According to CCSD(T)//ωB97X-D3(BJ), the gas-phase reaction e + SiH2FBr → SiH2Br + F⁺ + 2e (remark: not checked against measurements) has a thermochemical threshold Eth(0 K) of 23.87 eV.
At the DFT-PBEsol level, interstitial F in ZnInGaO4 (space group R3m) (ordered model, charge -1) (remark: its small supercell probably lowers the symmetry) shows a shortest F–Ga distance around F (×3) of 1.98 angstrom, a F–Ga stretching force constant for the 3 nearest Ga neighbors of 4.4 eV/Å², a shortest F–O distance around F (×3) of 2.24 angstrom, a F–O stretching force constant for the 3 nearest O neighbors of 7.7 eV/Å², a F–O distance (4th to 6th nearest O atoms) of 2.40 angstrom and a F–O stretching force constant for the 4th to 6th nearest O atoms of 4.2 eV/Å².
According to ωB97M-V//ωB97X-D3(BJ), the gas-phase dissociative electron attachment e⁻ + AlMe(NCO) → Al(NCO) + CH3⁻ (remark: not checked against measurements) has a thermochemical threshold Eth(0 K) of 1.34 eV.
At the hybrid DFT (HSE06) level, Ge-substituted wurtzite GaN (cation-site fraction 18.8%) with compensating cation vacancies (cation-site fraction 6.25%) (cell and ions relaxed to zero stress, one Ga36Ge9N48 SQS cell, single ferroelectric domain) (remark: not checked against measurements) shows a piezoelectric modulus e33 of 0.76 C/m2, a piezoelectric modulus e31 of -0.41 C/m2, a piezoelectric modulus e15 of -0.28 C/m2 and a piezoelectric stress constant e31,f of a clamped thin film of -0.59 C/m2.
At the r2SCAN + dilute-defect thermodynamics level, CuAl (space group C2/m) (0.2 at.% excess Cu, cell with β = 125°) (remark: this method missed its lab check on diffusion in compounds; a lower path may exist) shows an effective activation energy for diffusion along a via the Al antisite-vacancy pair at 300 °C (formation + migration) of 2.98 eV and an effective activation energy for diffusion along a via the Cu antisite-vacancy pair at 300 °C (formation + migration) of 2.27 eV.
According to DFT (LDA), a bilayer of WSSe (Se-W-S from the bottom) on MoSSe (Se-Mo-S from the bottom) in AbA BcB stacking (stacking written from the bottom layer up, anion sites capitalized, lattice mismatch fully accommodated by strain) (remark: not checked against measurements) has a VBM energy with the top-side vacuum level set to zero of -5.957 eV and a conduction band edge with respect to the vacuum level above the slab of -5.161 eV.
At the transition-state theory on ωB97M-V//r2SCAN+rVV10 level, the reaction Si-H* + SiMe3(NMe2) → Si-SiMe3* + HNMe2 (SiMe3(NMe2) = (dimethylamino)trimethylsilane) on Si0.5Ge0.5(100)-(2×1):H (1 H per dimer atom) (at a gas pressure of 10 Pa, in a 1.22 nm² simulation cell) (remark: r2SCAN+rVV10 missed its lab check on sticking probabilities; one random arrangement of the alloy; with estimated vibrations) shows a decadic logarithm of the rate coefficient in s⁻¹ for reaction out of the adsorbed state at 250 °C of -2.7.
According to ωB97M-V/SMD//B3LYP-D4 with 12 explicit outer waters, the formation of [Ni(H2PO4)(H2O)5]⁺ from [Ni(H2O)6]²⁺ and H2PO4⁻ with release of H2O in aqueous solution (ligand, in any protonation state: phosphate) (remark: this method missed its lab check; the method's mean absolute error on like measurements is 1.8 log units) has a lg K for complex formation at 25 °C of 2.0 and a ΔrG⦵(25 °C) of -11.4 kJ mol⁻¹.
According to PBE0-D3(BJ), the gas-phase reaction WCl5(NH2Me) → WCl5 + MeNH2 has a W-N bond length to the leaving ligand in the reactant of 2.267 angstrom, a summed Wiberg-Mayer bond order to the departing ligand of 0.39, a relaxed force constant of the dissociating bond of 133 N/m, a net charge on the dissociating ligand in the undissociated reactant from Bader analysis of 0.16 e and an electronic dissociation energy to unrelaxed fragments of 186 kJ mol⁻¹.
At the ωB97M-V//r2SCAN+rVV10 level, the reaction Al* + F* + Al(CH3)3(g) → Al(CH3)* + AlF(CH3)2(g) at a top Al atom (originally bonded to 3 O and 3 F) on fluorinated α-Al2O3(0001), with 15.3 F per nm² (1.37 nm² cell) (remark: not checked against measurements) shows a ΔE_uptake of the ligand of 0.79 eV.
According to transition-state theory on rev-vdW-DF2//r2SCAN+rVV10, the reaction SnH2* → Sn* + H2(g) (elimination from an adsorbed fragment; the group's H leaves with one of its own H atoms) bridging neighbouring atoms of two dimers in one row (Si and Si) on otherwise clean silicon (001)-(2×1) surface (2.36 nm² surface cell) (remark: not checked against measurements; a state with two lone dangling bonds may have a lower, spin-polarized form) has a log10 of the rate constant in s⁻¹ at 400 °C of 4.5, a log10 of the rate constant in s⁻¹ at 600 °C of 6.6, a log10 of the rate constant in s⁻¹ at 800 °C of 8.0 and a log10 of the rate constant in s⁻¹ at 1000 °C of 8.9.
At the RPBE//rev-vdW-DF2 level, splitting of chemisorbed AlCl2F into adsorbed AlCl2 and a fluorine adatom on Al-terminated Al3Ta(110) (remark: this method puts whole depositions too far uphill) shows an energy change of the surface reaction, each species adsorbed on its own of 0.67 eV.
At the r2SCAN-D4//rev-vdW-DF2 level, the sublimation Ru2(C5H4Me)2(CO)4(s) → Ru2(C5H4Me)2(CO)4(g) (P21/c phase, molecular solid, 2 formula units in each primitive cell) (remark: the same calculation in rev-vdW-DF2 missed its lab check on differences between like compounds) shows a static energy of sublimation ΔE_sub, phonons and molecular vibrations excluded of 122.4 kJ mol⁻¹, a latent heat of sublimation at 298 K, estimated by subtracting 2RT from the static energy of 117.5 kJ mol⁻¹ and a D4 vdW part of the vibrationless sublimation energy of 71.5 kJ mol⁻¹.
At the harmonic transition-state theory on rev-vdW-DF2 level, conversion of the ring species cyclo[C(CHCH2)CHCHCHCHCH]* to cyclo[C(CHCH)CHCHCHCHCH]* with release of H* onto Ru(10-11) (remark: this method missed its lab check on barriers) shows a log10 of the forward rate coefficient in s⁻¹ at 200 °C of 9.8, a log10 of the forward rate coefficient in s⁻¹ at 300 °C of 10.4, a log10 of the forward rate coefficient in s⁻¹ at 400 °C of 10.8, a log10 of the site-normalized backward rate constant in s⁻¹ at unit coverages, 300 °C of 7.5 and a log₁₀ of the surface reaction probability per collision from the gas phase at 300 °C of 0.0.
At the DFT (r2SCAN) level, a Ga atom (with a share of the trapped electrons; neighbours O at 1.88, 1.88 and 1.93 Å; nearest metal Ga at 2.68 Å; 1.57 Å from the defect) at an O vacancy (charge 0; the missing O was bonded to 2 Ga and 1 Zn; nearest metals Ga at 1.6 Å, Ga at 1.6 Å, Zn at 2.4 Å, Zn at 3.2 Å and Zn at 3.6 Å) in non-crystalline In–Ga–Zn oxide with [In]:[Ga]:[Zn] = 1:1:2 (remark: a learned potential made the glass) shows a change in s-orbital occupation in the atomic sphere relative to the same atom in the defect-free structure of 0.07.
At the LAK on r2SCAN geometries level, an In atom (bonded to 6 O; 2.78 Å from the defect) at interstitial H (charge -1; as a hydroxyl; nearest metals In at 2.7 Å, In at 2.7 Å, In at 2.8 Å, In at 3.0 Å and In at 3.1 Å) in In2O3 in the amorphous state (remark: such values missed their lab check, which had only other elements; a learned potential made the glass; it may ionize in a larger cell; metals trap two of the electrons, and in HSE06 such forms are almost never as stable as charge +1) shows a C_Q(¹¹⁵In) of -222 MHz.
At the RPBE//r2SCAN+rVV10 level, the reaction Hf* + 4 F* + 4 HBr(g) → Hf vacancy + HfBr4(g) + 4 HF(g) at a top Hf atom (originally bonded to 6 F) on HfF4 (amorphous) (1.39 nm² surface cell) (remark: r2SCAN+rVV10 missed its lab check on which materials etch; one site of one small amorphous model) shows an overall reaction energy, normalised to the number of atoms removed of 1.64 eV.
According to r2SCAN+rVV10, a vacuum-separated ZrO2 (011) slab containing 7 cation layers and constructed from the monoclinic structure (space group P21/c) (before adsorption) (remark: not checked against measurements) has an out-of-plane distance between metal-ion layers 1 and 2, numbered from the termination with the higher vacuum level of 2.043 angstrom, an out-of-plane distance between metal-ion layers 2 and 3, numbered from the termination with the higher vacuum level of 1.570 angstrom, an out-of-plane distance between metal-ion layers 3 and 4, numbered from the termination with the higher vacuum level of 2.159 angstrom, an out-of-plane distance between metal-ion layers 4 and 5, numbered from the termination with the higher vacuum level of 1.515 angstrom, an out-of-plane distance between metal-ion layers 5 and 6, numbered from the termination with the higher vacuum level of 2.271 angstrom and an out-of-plane distance between metal-ion layers 6 and 7, numbered from the termination with the higher vacuum level of 1.289 angstrom.
According to ωB97M(2)//PBE0-D3(BJ), the gas-phase reaction SnCl4(OMe2) → SnCl4 + Me2O (remark: not checked against measurements) has a bond-breaking enthalpy at 298 K of 36.9 kJ mol⁻¹.
At the harmonic transition-state theory on r2SCAN+rVV10//rev-vdW-DF2 level, splitting of chemisorbed SiH2CH3 into adsorbed SiHCH3 and a hydrogen adatom on Si-terminated CoSi2(111) (remark: the same calculation in rev-vdW-DF2 missed its lab check on barriers) shows a log10 of the forward rate coefficient in s⁻¹ at 200 °C of 12.7, a log10 of the forward rate coefficient in s⁻¹ at 300 °C of 12.7, a log10 of the forward rate coefficient in s⁻¹ at 400 °C of 12.6 and a log10 of the site-normalized backward rate constant in s⁻¹ at unit coverages, 300 °C of 7.5.
At the DFT-PBEsol level, C diffusion along the Σ = 5 symmetrical [001] tilt boundary on the (310) plane in body-centred cubic Nb (remark: the same calculation in r2SCAN missed its lab check) shows an energy barrier for interstitial carbon migration parallel to [001] of 1.60 eV and an energy barrier for interstitial carbon migration parallel to [1-30] of 1.60 eV.
According to rev-vdW-DF2, the cleavage reaction N2H4(a) → 2 NH2(a) on the CH2CHCH2-covered Mo(110) facet (2.7 CH2CHCH2 per square nanometre) (surface cell area 1.12 nm²) (remark: this method missed its lab check on clean surfaces' barriers) has an Ea from the adsorbed reactant of 0.13 eV, an ETS − E(separately adsorbed products) of 3.15 eV and a difference in gas-referenced transition-state energy between the covered and clean surfaces (covered − clean) of 0.49 eV.
According to r2SCAN-D4/SMD//B3LYP-D4, the transformation of SiF(SiH3)3 plus H2O2 into HF plus Si(OOH)(SiH3)3 under aqueous conditions (1 M undissociated species in pure water, implicit solvent only) (remark: checked against only a few measurements; the continuum hydrates HF too weakly) has a Gibbs free energy of reaction at 25 °C of 43.5 kJ mol⁻¹.
At the PBE0-D3(BJ)//ωB97M-V level, the gas-phase reaction Y(OMe)3 + NH3 → Y(NH2)(OMe)2 + MeOH (remark: not checked against measurements; the saddle lies below the separated products; the reactants first form a complex; the barrier from the reactants' complex may be much higher) shows an enthalpy of activation at 298 K (one step, relative to separated reactants) of -31.9 kJ mol⁻¹.